GeSi2N4 (P21/m, #11), -0.8% (001) biaxial strain / PBE+D3 (remark: doubtful) / conduction-band effective mass 0.52 m_0
BaSrZrSnO6 (F-43m) / PBEsol / a 8.248 Å / ρ_calc 6.283 g/cm3 / mean nearest-neighbour distance 2.228 Å
TiHfCN (Cm), -0.75% uniaxial strain along [010] / PET-OMAD-S (machine-learned potential) / strain energy Es 0.759 meV per atom / σ (uniaxial, tension positive) -3.052 GPa
AgCu2Al (P-6m2, #187) / LDA (remark: doubtful) / mean density of states in a window of roughly ±0.2 eV centred on EF 0.203 states/eV per atom
rutile MgF2 (P42/mnm) / PBEsol / lowest zone-center optical phonon frequency (negative if imaginary) 84.61 cm-1 / average electronic part of the relative permittivity 2.040 / static refractive index n(0) averaged over directions 1.428 / refractive index difference ne − no 0.011; vs expt.: electronic permittivity 1.9 (rutile), refractive index 1.38 (at 500 nm), size of the birefringence 0.012 (single crystal, at 589.3 nm)
WS2, sheet, +6% uniaxial strain along a shortest lattice vector / GFN1-xTB (tight binding) / mean density of states in a window of roughly ±0.2 eV centred on EF 0.275 states/eV per atom / strain energy Es 23.39 meV per atom / in-plane uniaxial stress (+ tensile, − compressive) 4.096 N/m
Co6Zn5Al2 (P63/mmc, #194) / PBE / a 4.804 Å / lattice parameter c 16.96 Å
LiAg2Cd (Fm-3m, #225) / vdW-DF-cx / mean density of states in a window of roughly ±0.2 eV centred on EF 0.291 states/eV per atom / ⟨vF⟩ 12.11 10⁵ m/s
ScInN2 (P4/mmm, #123) / PBEsol / formation enthalpy -0.91 eV/atom
Al4PAs3 (P-43m), -2% uniaxial strain along [001] / GW (G₀W₀@PBE) / theoretical minimum direct band gap 1.741 eV
LiInPCl (R3m, #160) / r²SCAN / theoretical minimum direct band gap 1.896 eV
Sc2InGaO6 (R3), -1% biaxial strain in the (11-20) plane / HSE06+D3(BJ)-ATM / theoretical minimum direct band gap 5.613 eV
Sr2CaWO6 (Fm-3m) / PBEsol / ρ_calc 5.861 g/cm3 / mean nearest-neighbour distance 2.146 Å / a 8.248 Å / shortest interatomic distance involving W 1.916 Å
TiSn3S5Se3 (P3m1) / PBE+D3(BJ) / formation enthalpy -0.66 eV/atom
Hf4CN3 (Cmmm), on the lattice of Ti4CN3 / r²SCAN / mean density of states in a window of roughly ±0.2 eV centred on EF 0.202 states/eV per atom
SrPt2As2 (P4/nmm, #129), -3% (001) biaxial strain / PBEsol / a 4.300 Å / lattice parameter c 10.36 Å / ρ_calc 10.88 g/cm3 / mean nearest-neighbour distance 2.655 Å / distance from arsenic to the closest atom in its first coordination shell 2.465 Å / largest As–ligand distance in the first coordination shell 2.568 Å
wurtzite beryllium monoxide (P63mc, #186), uniaxially strained by +1.6% along [0001], zero transverse strain / PBEsol / strain energy Es 2.374 meV per atom / σ (uniaxial, tension positive) 7.347 GPa
MnPtGa (F-43m, #216), at the lattice parameters of MnPtSb / r²SCAN / theoretical band gap 0.00 eV
BeAu2SiC2 (P-6m2, #187), at the lattice parameters of BeAg2SiC2 / LDA / theoretical band gap 0.00 eV
Hg6SeSTe4 (C222, #21) / PET-MAD-S 1.6+D3(BJ) (machine-learned potential) / formation enthalpy -0.20 eV/atom
VFe7B4 (Cmm2, #35) / PET-OMat-S (machine-learned potential) / lowest zone-center optical phonon frequency (negative if imaginary) 68.59 cm-1
Co2NiAg2CuAl6 (Pmm2) / PBE (remark: doubtful: it includes the strain energy of another functional's geometry) / formation enthalpy -0.28 eV/atom
In2Al2PAs3 (Cm, #8), -0.8% axial strain in the [010] direction / PBEsol / a 13.69 Å / cell parameter along the b axis 4.078 Å / lattice parameter c 7.154 Å / ρ_calc 4.553 g/cm3 / mean nearest-neighbour distance 2.465 Å / distance from phosphorus to the closest atom in its first coordination shell 2.409 Å
Pb2SnCd2S5 (R3m, #160) / PBEsol / formation enthalpy -0.53 eV/atom
WSnTe4, two-dimensional crystal / HSE06 (remark: doubtful: this k-mesh is coarse for a metal) / electron work function 4.88 eV
HfNbTe4 (P2/m, #10), at the lattice parameters of HfVTe4 / rev-vdW-DF2 / theoretical band gap 0.00 eV
TaV3N4 (R-3m), at 1.5 GPa / optB88-vdW / theoretical band gap 0.00 eV
silicon(IV) oxide (SiO2) (Fddd, #70), +1.2% axial strain in the [001] direction / PBEsol / conduction-band effective mass 0.52 m_0; vs expt.: SiO2 (amorphous): electron mass 0.5 m_e (film, tunnelling effective mass, thermally grown thin oxide, Fowler-Nordheim tunnelling)
Al3PN2 (Cmc21, #36) / PBEsol / lowest zone-center optical phonon frequency (negative if imaginary) 166.0 cm-1 / average electronic part of the relative permittivity 6.873 / static refractive index n(0) averaged over directions 2.622
gamma-titanium monohydride (P42/mmc, #131), -1.5% (001) biaxial strain / PBE / lattice strain Δd/d0 of the (001) planes 1.291 %
Ru2CoPdSi8 (R3m), at 6 GPa / RPBE / mean density of states in a window of roughly ±0.4 eV centred on EF 0.345 states/eV per atom
cadmium monosulfide (CdS) (P-6m2, #187) / LDA (remark: doubtful: it includes the strain energy of another functional's geometry) / energy relative to wurtzite 288.4 meV per atom